First-principles data

Crystal & Symmetry & Case & Theory & Ag binding energy (one added atom) [eV] & Effective volume of one added silver atom [Å^3] & Difference in total cell magnetic moment (with minus without one interstitial Ag atom) [μ_B] \\
\hline
Li3Cd28VSe32 & P-42m & interstitial Ag & r2SCAN+rVV10 & 0.09 & 10.9 & 1 \\